First-principles data

the process CH3C(O)OOH + GeH(GeH3)2(SiH3) → CH3COOH + Ge(OH)(GeH3)2(SiH3) in the aqueous phase (pure water as a continuum only, non-dissociated solutes at 1 mol/L) was studied in ωB97M-V/SMD//B3LYP-D4 (remark: checked against only a few measurements), where its Gibbs energy of reaction at 25 °C equals -349.3 kJ/mol and its electronic energy of reaction equals -356.1 kJ/mol.